Computed values

Cu1 P8 Si1 Sn3 Zn3 (space group C2) was studied in r²SCAN, where its ΔEf equals -0.23 eV atom⁻¹.
the Fe-Pt-Pd compound Fe5Pt3Pd2 (space group P4/mmm) was studied in MGGAC, where its magnetization M equals 1.75 μB/atom.